First-principles data

With r2SCAN+U+rVV10, we obtain for an orthorhombic CaVO3(120) slab [No. 62] a surface energy γ of 1.19 J/m2.
Calculations on Sc3AsTe3 [No. 11] with r2SCAN yield a total magnetic moment per atom of 0.00 μB/atom.
Calculations on Zr7Co3 [No. 186] with r2SCAN yield a volume per atom of 19.2 Å³/atom.
Calculations on a Zr2CoCuSn2(110) slab [No. 122] with RPBE (remark: on (110), C next to Sn and Zr, H to Co and Zr) yield a RPBE dissociative adsorption energy of CH4 (adjacent fragments) of -0.45 eV.
With r2SCAN, we obtain for a Lu6N5(010) slab [No. 12] a surface energy γ of 1.77 J/m2.
Calculations on an Al2Te2Se(010) slab [No. 9] (slab: large) with the study of adsorption in HSE06 (starting from r2SCAN+rVV10's structures) yield a CO adsorption energy (HSE06) of -0.50 eV.
With r2SCAN+rVV10, we obtain for SrSnO2 [No. 59] a density of 4.82 g/cm3, an energy above the lowest-energy combination of other phases of 187 meV per atom and an energy of cohesion of 4.97 eV/atom.
Calculations on BiGeTe3 [No. 148] with r2SCAN+rVV10 yield a modulus of rigidity (G) of 14 GPa and an E-modulus of 35 GPa.